When cubic Pt6MgAl (Fm-3m) is calculated with HISS, the DOS within ~0.4 eV of EF is 0.483 states/eV per atom, the GH is 101.1 GPa, the Young's modulus (Voigt–Reuss–Hill average) is 265.5 GPa, the Γ-point frequency of the computational cell's topmost phonon branch is 290.9 cm⁻¹, the ΔH_mix relative to Pt3Al (I4/mcm) and Pt3Mg (I4/mcm) is -10.12 meV/atom and the Poisson's ratio from the Hill-averaged bulk and shear moduli is 0.314.
When tetragonal Ag2TeI4 (I4/m) (-1.6% biaxial strain parallel to (100)) is calculated with r2SCAN+D3(BJ)-ATM, the calculated minimum vertical band gap is 1.684 eV.
When cubic Zn3PtSn8 (Pm-3m) is calculated with r2SCAN+SOC, the formation energy is 0.0 eV atom⁻¹.
When orthorhombic ordered MgS0.6Se0.2Te0.2 (Imm2) ([100], [010] shear strain component = +6.75%) is calculated with DFT-LDA, the elastic strain energy is 4.004 meV/atom and the tangential stress is 0.766 GPa.